DFT results

According to r²SCAN, cubic Ba3Ir4Sn4 in I-43m, #217 has a perceptual lightness L* of 72, an a* (CIELAB colour) of 4, a b* coordinate in CIELAB colour space of 0.00 and a C* (CIELAB color) of 4. At the r²SCAN level, orthorhombic Sr2Au3Bi in Fmmm, #69 shows a perceptual lightness L* of 73, an a* (CIELAB colour) of 6, a b* coordinate in CIELAB colour space of 2 and a C* (CIELAB color) of 6. At the r²SCAN level, Li2RhSi2 in R-3m shows a perceptual lightness L* of 73, an a* (CIELAB colour) of -4, a b* coordinate in CIELAB colour space of 5 and a C* (CIELAB color) of 7. At the r²SCAN level, tetragonal Sc2TiPd9 in P4/mmm, #123 shows a perceptual lightness L* of 80, an a* (CIELAB colour) of 3, a b* coordinate in CIELAB colour space of -4 and a C* (CIELAB color) of 5. According to r²SCAN, tetragonal TiPdPtGa in I-4m2, #119 has a perceptual lightness L* of 77, an a* (CIELAB colour) of -1, a b* coordinate in CIELAB colour space of 1 and a C* (CIELAB color) of 2. At the r²SCAN level, rhombohedral IrO3 in R-3c, #167 shows a perceptual lightness L* of 70, an a* (CIELAB colour) of 0.00, a b* coordinate in CIELAB colour space of -9 and a C* (CIELAB color) of 9. According to r²SCAN, cubic MgRh2In in Fm-3m, #225 has a perceptual lightness L* of 78, an a* (CIELAB colour) of 1, a b* coordinate in CIELAB colour space of 3 and a C* (CIELAB color) of 3. At the r²SCAN level, CaAg2Au9 in R-3m shows a perceptual lightness L* of 83, an a* (CIELAB colour) of 3, a b* coordinate in CIELAB colour space of 12 and a C* (CIELAB color) of 12. At the r²SCAN level, Sc2Pd3In in P-3m1 shows a perceptual lightness L* of 67, an a* (CIELAB colour) of 13, a b* coordinate in CIELAB colour space of 8 and a C* (CIELAB color) of 16. According to r²SCAN, IrPd3B2 in C2/m has a perceptual lightness L* of 77, an a* (CIELAB colour) of 1, a b* coordinate in CIELAB colour space of 3 and a C* (CIELAB color) of 3. At the r²SCAN level, rhombohedral Li5Zr3S8 in R-3m, #166 shows a perceptual lightness L* of 54, an a* (CIELAB colour) of 2, a b* coordinate in CIELAB colour space of -10 and a C* (CIELAB color) of 11. At the r²SCAN level, orthorhombic BaAg4Ge in Cmcm, #63 shows a perceptual lightness L* of 80, an a* (CIELAB colour) of 1, a b* coordinate in CIELAB colour space of 4 and a C* (CIELAB color) of 4.